With r2SCAN, we obtain for C14 Laves phase TiFe2 in P63/mmc a CIELAB lightness L* of 83, an a* of -1, a CIELAB b* of 9 and a chroma in the CIE L*a*b* colour space of 9. Calculations on YCu11Si in C2/m with r2SCAN yield a CIELAB lightness L* of 83, an a* of 3, a CIELAB b* of 4 and a chroma in the CIE L*a*b* colour space of 5. Calculations on rhombohedral Sc$_{4}$Zr$_{3}$TaN$_{8}$ in R$\bar{3}$m, #166 with r2SCAN yield a CIELAB lightness L* of 88, an a* of -9, a CIELAB b* of 79 and a chroma in the CIE L*a*b* colour space of 80. With r2SCAN, we obtain for Ba3Pd2Zn9 in Immm a CIELAB lightness L* of 83, an a* of 1, a CIELAB b* of 5 and a chroma in the CIE L*a*b* colour space of 5. With r2SCAN, we obtain for tetragonal PdGaAl in I4mm, #107 a CIELAB lightness L* of 79, an a* of 1, a CIELAB b* of 0.00 and a chroma in the CIE L*a*b* colour space of 1. With r2SCAN, we obtain for tetragonal LaIr$_{2}$GeAs in P4/nmm, #129 a CIELAB lightness L* of 72, an a* of 3, a CIELAB b* of -1 and a chroma in the CIE L*a*b* colour space of 3. With r2SCAN, we obtain for Cu3Se8 in R-3 a CIELAB lightness L* of 58, an a* of -3, a CIELAB b* of -15 and a chroma in the CIE L*a*b* colour space of 15. With r2SCAN, we obtain for tetragonal Fe$_{2}$NiPdN in P4/mmm, #123 a CIELAB lightness L* of 75, an a* of 0.00, a CIELAB b* of 1 and a chroma in the CIE L*a*b* colour space of 1.